DFT results

interstitial H near the interface of nitrided SiO2 on the polar faces of 4H-SiC, 0.2 Å into the amorphous SiO2 from interface 2, the C face, (000-1), of 4H-SiC against nitrided SiO2, bonded to 1 N at charge +1, bonded to 1 C at charge -1 | HISS (remark: one site in one model; includes a wider rearrangement of the stack; its rebonding leaves an atom further out short of a bond; the same calculation in HSE06 missed its lab check) | effective correlation energy U (negative for negative-U behavior), charge state 0 0.00 eV
an In vacancy near the interface of Al2O3 on cation-terminated In0.5Ga0.5As(001), 0.3 Å into the In0.5Ga0.5As from interface 2, the lower cation-terminated (001) face of In0.5Ga0.5As against Al2O3, at a site bonded to 2 As + 3 O | r2SCAN (remark: one site in one model; includes a wider rearrangement of the stack; not converged with the cell's size; the same calculation in HSE06 missed its lab check) | effective correlation energy U (negative for negative-U behavior), charge state -2 -0.48 eV
In substituting for P near the interface between Al2O3 and In-terminated InP(001), 7.8 Å into the InP from interface 2, the lower cation-terminated (001) face of InP against Al2O3, at a site bonded to 4 In | HSE06 (remark: one site in one model; includes a wider rearrangement of the stack; this method missed its lab check) | effective correlation energy U (negative for negative-U behavior), charge state +2 0.28 eV